First-principles data

compound; space group; method; result
rhombohedral SnZnSSe; R3m; DFT-PBEsol; hole effective mass mh* harmonically averaged over directions 0.214 m0
tetragonal PbCaRu2O6; I-42m; DFT-r2SCAN; "D(E) averaged from about 0.2 eV below to about 0.2 eV above EF 0.297 states/eV per atom; spin polarization near the Fermi level -81.74 %; largest local magnetic moment (spin contribution) 1.410 μ_B"